According to HSE06 ΔSCF on r2SCAN geometries, Ti on Hf's site next to a vacancy of O in HfSiO4 (I41/amd) (charge 0, atom: O with 1 Si at 1.66 Å, 1 Ti at 2.06 Å and 1 Hf at 2.22 Å, 2.1 Å from the defect) (remark: such values missed their lab check) has a core-level O 1s binding-energy shift (relative to the perfect crystal) of 0.09 eV.

According to HSE06 ΔSCF on r2SCAN geometries, an O atom (neighbours In at 2.13 Å (which has 5 O), In at 2.16 Å (5 O), In at 2.18 Å (6 O), In at 2.28 Å (5 O); 2.53 Å from the defect) at an O vacancy holding one H (charge +1; as H on metal; the missing O was bonded to 4 In; nearest metals In at 2.0 Å, In at 2.1 Å, In at 2.2 Å, In at 2.9 Å and In at 3.5 Å) in a-In$_2$O$_3$ (remark: not checked against measurements; a learned potential made the glass; without the cell's charged background, about 0.2 eV higher per unit of positive charge) has a core-level O 1s binding-energy shift (relative to its element's mean in the defect-free film) of 0.32 eV.

According to r2SCAN ΔSCF on r2SCAN+rVV10 geometries, an O atom (bonded to H and C; donating an H bond to O) of intact adsorbed HCOOH on hydroxylated monoclinic HfO2(001), with 7.6 bridging OH per nm² (coverage 0.95 per nm²) (remark: not checked against measurements; at best metastable, as a reacted form is lower) has a core-level O 1s binding-energy shift (relative to O bonded to H and C in gaseous HCOOH) of -1.62 eV, an initial-state part of the O 1s shift (relative to O bonded to H and C in gaseous HCOOH) of 0.12 eV and a final-state (screening) part of the O 1s shift (relative to O bonded to H and C in gaseous HCOOH) of -1.74 eV.

According to r2SCAN ΔSCF, an O atom (bonded to 1 Ta at 1.86 Å and 1 Al at 1.91 Å with an angle of 109°; bonded to the added Ta; 4.1 Å into the amorphous Al2O3 from the electrode's outer plane) at Ta on Al's site (2.4 Å into the amorphous Al2O3 from the electrode's outer plane) in a stack of amorphous Al2O3 between TaN(001) electrodes with 4.8 more O per nm² (remark: atoms' shifts narrowly missed their lab check; one small model of the interface; the stack has a lower, rebuilt form; the shift's zero is unsure by a few tenths of an eV) has a core-level O 1s binding-energy shift (relative to the mean line 3 to 5.5 Å from the metal in the amorphous Al2O3 without the defect) of -1.04 eV.

At the r2SCAN ΔSCF on r2SCAN+rVV10 geometries level, an O atom (in C4FeO4; bonded to C; O-C 1.15 Å; one of 2 alike) of the adsorbed product of the step Fe(CO)5 → Fe(CO)4* + CO on α-cristobalite SiO2(101) with 4.9 single silanols per nm² (coverage 0.61 per nm²) (remark: not checked against measurements; the product may have lower forms; less sure, as electrons probably drifted into a level that the hole pulls down) shows a core-level O 1s binding-energy shift (relative to O bonded to C in gaseous Fe(CO)5, a mean over 5 such atoms) of -1.53 eV and a final-state (screening) part of the O 1s shift (relative to O bonded to C in gaseous Fe(CO)5, a mean over 5 such atoms) of -0.64 eV.

At the HSE06 ΔSCF on r2SCAN geometries level, an O atom (neighbours Ga at 1.83 Å (which has 4 O), Ga at 1.95 Å (5 O), Zn at 2.14 Å (4 O), Zn at 2.37 Å (5 O); 2.97 Å from the defect) at an O vacancy (charge +2; the missing O was bonded to 2 Ga and 1 Zn; nearest metals Zn at 2.8 Å, Ga at 2.9 Å, Ga at 3.0 Å, Zn at 3.0 Å and Ga at 3.3 Å) in a-GaZnO (Ga:Zn = 1:2) (remark: not checked against measurements; a learned potential made the glass; includes a lasting rearrangement of the glass; without the cell's charged background, about 0.2 eV higher per unit of positive charge) shows a core-level O 1s binding-energy shift (relative to its element's mean in the defect-free film) of 0.36 eV.

According to PBEsol ΔSCF on HSE06 geometries, an O atom (bonded to 1 H at 1.00 Å, 1 Ga at 1.87 Å and 1 In at 2.13 Å; bonded to the added H; 2.5 Å into the amorphous InGa3Zn2O8 from the interface) at a Ga vacancy with added H (charge -2; 3.0 Å into the amorphous InGa3Zn2O8 from the interface) in a stack of amorphous HfO$_2$ on an amorphous InGa$_3$Zn$_2$O$_8$ substrate (remark: atoms' shifts narrowly missed their lab check; one small model of the interface; includes a wider rearrangement of the stack; an unsure alignment) has a core-level O 1s binding-energy shift (relative to the mean line inside the amorphous InGa3Zn2O8 without the defect) of 0.68 eV, an initial-state part of the O 1s shift (relative to the mean line inside the amorphous InGa3Zn2O8 without the defect) of 0.12 eV and a final-state (screening) part of the O 1s shift (relative to the mean line inside the amorphous InGa3Zn2O8 without the defect) of 0.56 eV.

According to HSE06 ΔSCF, an O atom (bonded to 1 H at 0.98 Å, 1 Si at 1.70 Å and 1 Hf at 2.19 Å; bonded to the added H; 2.3 Å into the amorphous SiO2 from the SiO2/HfO2 interface nearest the channel's lower face) at interstitial H (charge +1; 2.8 Å into the amorphous SiO2 from the SiO2/HfO2 interface nearest the channel's lower face) in a stack of HfO$_2$/SiO$_2$ bilayer on (001)-oriented Si$_{0.75}$Ge$_{0.25}$ epitaxially strained to the Si lattice (remark: atoms' shifts narrowly missed their lab check; one small model of the interface; the alloy is an ordered stand-in) has a core-level O 1s binding-energy shift (relative to the same atom without the defect) of 3.13 eV.

At the PBEsol ΔSCF on HSE06 geometries level, an O atom (bonded to 1 H at 1.02 Å and 3 In at 2.17 to 2.26 Å; bonded to the added H; 3.4 Å into the amorphous In2O3 from the interface) at an O vacancy with added 2 H (charge +4; 5.2 Å into the amorphous In2O3 from the interface) in a stack of amorphous HfO2 on amorphous In2O3 (remark: atoms' shifts narrowly missed their lab check; one small model of the interface; includes a wider rearrangement of the stack; an unsure alignment; the passivant doesn't stay bonded at the defect) shows a core-level O 1s binding-energy shift (relative to the same atom without the defect) of 1.88 eV, an initial-state part of the O 1s shift (relative to the same atom without the defect) of 1.33 eV and a final-state (screening) part of the O 1s shift (relative to the same atom without the defect) of 0.55 eV.

At the HSE06 ΔSCF level, an O atom (bonded to 2 Ga at 1.77 to 1.82 Å with an angle of 144°; 1.1 Å into the β-Ga2O3 from the interface) in a stack of a-SiO$_2$ on (001)-oriented β-Ga$_2$O$_3$ (remark: atoms' shifts narrowly missed their lab check; one small model of the interface) shows a core-level O 1s binding-energy shift (relative to the mean line inside the β-Ga2O3) of -0.82 eV.

At the LAK ΔSCF on r2SCAN geometries level, an O atom (neighbours Zn at 1.91 Å (which has 4 O), Zn at 1.93 Å (4 O), In at 2.15 Å (5 O); 3.14 Å from the defect) at an O vacancy (charge +2; the missing O was bonded to 1 In and 3 Zn; nearest metals Zn at 2.5 Å, In at 2.8 Å, Zn at 2.9 Å, Zn at 3.0 Å and Zn at 3.1 Å) in a-InZnO (In:Zn = 1:2) (remark: not checked against measurements; a learned potential made the glass; without the cell's charged background, about 0.2 eV higher per unit of positive charge) shows a core-level O 1s binding-energy shift (relative to its element's mean in the defect-free film) of -0.27 eV.

At the PBEsol ΔSCF on HSE06 geometries level, an O atom (bonded to 3 Hf at 2.03 to 2.27 Å; 4.6 Å from the defect's centre; 3.3 Å into the amorphous HfO2 from the interface) at an O vacancy with added H (charge +1; 1.7 Å into the amorphous HfO2 from the interface) in a stack of (001)Si/HfO$_2$ structure (remark: atoms' shifts narrowly missed their lab check; one small model of the interface; atoms move off their sites; the passivant doesn't stay bonded at the defect) shows a core-level O 1s binding-energy shift (relative to the same atom without the defect) of 0.32 eV, an initial-state part of the O 1s shift (relative to the same atom without the defect) of 0.34 eV and a final-state (screening) part of the O 1s shift (relative to the same atom without the defect) of -0.02 eV.

At the r2SCAN ΔSCF level, an O atom (neighbours Ga at 1.92 Å (which has 4 O), Zn at 2.13 Å (4 O), In at 2.14 Å (6 O), In at 2.16 Å (5 O); 3.77 Å from the defect) at an O vacancy holding two H (charge 0; as two H on metals; the missing O was bonded to 2 Ga and 1 Zn; nearest metals Ga at 1.8 Å, Ga at 2.4 Å, Zn at 2.6 Å, Ga at 3.0 Å and Ga at 3.6 Å) in amorphous oxide with a metal composition of In:Ga:Zn = 1:4:1 (remark: not checked against measurements; a learned potential made the glass; includes a lasting rearrangement of the glass) shows a core-level O 1s binding-energy shift (relative to its element's mean in the defect-free film) of 0.37 eV.

At the LAK ΔSCF on r2SCAN geometries level, an O atom (neighbours Zn at 1.91 Å (which has 4 O), Ga at 1.91 Å (4 O), Zn at 1.96 Å (4 O), In at 2.26 Å (6 O); 2.78 Å from the defect) at an O vacancy (charge 0; the missing O was bonded to 2 In and 1 Zn; nearest metals In at 2.0 Å, Zn at 2.3 Å, In at 2.6 Å, Zn at 2.6 Å and In at 3.0 Å) in amorphous oxide with a metal composition of In:Ga:Zn = 2:1:3 (remark: not checked against measurements; a learned potential made the glass; it may ionize in a larger cell) shows a core-level O 1s binding-energy shift (relative to its element's mean in the defect-free film) of 0.59 eV.

At the HSE06 ΔSCF on r2SCAN geometries level, an O atom (neighbours Ga at 1.81 Å (which has 4 O), Zn at 1.90 Å (4 O), Zn at 1.97 Å (4 O); 2.46 Å from the defect) at an O vacancy (charge 0; the missing O was bonded to 2 Ga and 2 Zn; nearest metals Ga at 1.5 Å, Zn at 1.6 Å, Zn at 2.3 Å, Ga at 2.7 Å and Ga at 3.5 Å) in amorphous oxide with a metal composition of In:Ga:Zn = 1:3:6 (remark: not checked against measurements; a learned potential made the glass) shows a core-level O 1s binding-energy shift (relative to its element's mean in the defect-free film) of 0.00 eV.

At the HSE06 ΔSCF on r2SCAN+rVV10 geometries level, an O atom (in CHO2; bonded to C, and to La of the surface; accepting an H bond from O) of reacted HCOOH (split into CHO2 (on La) and H (on O)) on bare hexagonal La2O3(0001) (coverage 0.83 per nm²) (remark: its lab check passed, but had no case like this; the substrate's O line converged slowly; other products may be lower; a little less sure, as it converged slowly) shows a core-level O 1s binding-energy shift (relative to the substrate's own line) of 3.30 eV.

According to r2SCAN ΔSCF on HSE06 geometries, an O atom (bonded to 1 Si at 1.63 Å and 1 Hf at 1.91 Å with an angle of 163°; 5.1 Å from the defect's centre; at the SiO2/HfO2 interface nearest the channel's lower face) at interstitial H (charge -1; 0.6 Å into the amorphous SiO2 from the SiO2/HfO2 interface nearest the channel's lower face) in a stack of HfO$_2$-on-SiO$_2$ dielectric stack on the (110) surface of silicon (remark: atoms' shifts narrowly missed their lab check; one small model of the interface) has a core-level O 1s binding-energy shift (relative to the mean line inside the amorphous SiO2 on the channel's upper face without the defect) of -0.82 eV.

According to LAK ΔSCF on r2SCAN geometries, an O atom (neighbours In at 2.07 Å (which has 5 O), In at 2.23 Å (6 O), In at 2.27 Å (6 O), In at 2.39 Å (5 O); 2.26 Å from the defect) at an O vacancy (charge +2; the missing O was bonded to 3 In and 1 Ga; nearest metals In at 2.2 Å, In at 2.3 Å, Ga at 2.4 Å, In at 2.5 Å and In at 3.3 Å) in amorphous In-Ga-Zn oxide (In:Ga:Zn = 2:1:1) (remark: not checked against measurements; a learned potential made the glass; without the cell's charged background, about 0.2 eV higher per unit of positive charge) has a core-level O 1s binding-energy shift (relative to its element's mean in the defect-free film) of 0.15 eV.

According to r2SCAN ΔSCF, an O atom (neighbours In at 2.04 Å (which has 4 O), In at 2.10 Å (5 O), In at 2.34 Å (5 O), In at 2.47 Å (6 O); 2.39 Å from the defect) at an O vacancy (charge +2; the missing O was bonded to 3 In and 1 Zn; nearest metals In at 2.3 Å, In at 2.3 Å, In at 2.6 Å, Zn at 2.7 Å and In at 3.3 Å) in a-InZnO (In:Zn = 2:1) (remark: not checked against measurements; a learned potential made the glass; includes a lasting rearrangement of the glass; without the cell's charged background, about 0.2 eV higher per unit of positive charge) has a core-level O 1s binding-energy shift (relative to its element's mean in the defect-free film) of 0.39 eV.

According to LAK ΔSCF on r2SCAN geometries, an O atom (neighbours Ga at 1.93 Å (which has 4 O), Zn at 2.01 Å (4 O), Zn at 2.08 Å (4 O), In at 2.18 Å (5 O); 2.56 Å from the defect) at an O vacancy holding two H (charge 0; as two H on metals; the missing O was bonded to 3 In and 1 Ga; nearest metals Ga at 1.9 Å, In at 2.3 Å, In at 2.4 Å, In at 2.8 Å and Zn at 3.3 Å) in amorphous InGaZnO4 of low density (5.53 g/cm³) (remark: not checked against measurements; a learned potential made the glass; includes a lasting rearrangement of the glass) has a core-level O 1s binding-energy shift (relative to its element's mean in the defect-free film) of -0.37 eV.

At the PBEsol ΔSCF on r2SCAN geometries level, La on Zr's site next to a vacancy of O in ZrSiO4 (I41/amd) (charge +1, atom: O with 2 Si at 1.65 to 1.75 Å and 1 Zr at 2.33 Å, 4.2 Å from the defect) (remark: such values missed their lab check) shows a core-level O 1s binding-energy shift (relative to the perfect crystal) of 1.51 eV.

According to HSE06 ΔSCF on r2SCAN geometries, an O atom (of a hydroxyl; neighbours In at 2.09 Å (which has 5 O), In at 2.14 Å (6 O), In at 2.55 Å (6 O); H at 0.992 Å; 0.99 Å from the defect) at interstitial H (charge +1; as a hydroxyl; nearest metals In at 2.5 Å, In at 2.5 Å, In at 2.8 Å, In at 3.0 Å and In at 3.1 Å) in a-InGaO (In:Ga = 2:1) (remark: a learned potential made the glass; without the cell's charged background, about 0.2 eV higher per unit of positive charge) has a core-level O 1s binding-energy shift (relative to its element's mean in the defect-free film) of 1.59 eV.

At the r2SCAN ΔSCF level, substitutional C on the O site next to substitutional Si on the Hf site in HfZrO$_4$ (hafnium zirconate) (Pc, no. 7) (polar orthorhombic phase, Hf and Zr in alternate (001) planes, charge +2, on the O site with 2 Hf at 2.12 to 2.24 Å and 2 Zr at 2.15 to 2.26 Å, atom: O with 1 Si at 1.69 Å, 1 Zr at 2.19 Å and 1 Hf at 2.25 Å, 1.7 Å from the defect) (remark: such values missed their lab check) shows a core-level O 1s binding-energy shift (relative to the same site in the perfect crystal) of 0.87 eV, a core-level O 1s binding-energy shift (relative to the mean over O's sites in the perfect crystal) of 0.65 eV, an initial-state part of the O 1s shift (relative to the same site in the perfect crystal) of 0.58 eV and a final-state (screening) part of the O 1s shift (relative to the same site in the perfect crystal) of 0.29 eV.

According to r2SCAN ΔSCF on HSE06 geometries, an O atom (bonded to 4 Al at 1.83 to 1.98 Å; 2.4 Å from the defect's centre; 2.7 Å into the amorphous Al2O3 from the interface at the Ga face (0001) of Al0.25Ga0.75N) at an O vacancy with added F (charge +1; 0.8 Å into the amorphous Al2O3 from the interface at the Ga face (0001) of Al0.25Ga0.75N) in a stack of Al$_2$O$_3$/Al$_{0.25}$Ga$_{0.75}$N(0001) (remark: atoms' shifts narrowly missed their lab check; one small model of the interface; the glass has partly ordered) has a core-level O 1s binding-energy shift (relative to the mean line inside the amorphous Al2O3 without the defect) of 1.35 eV.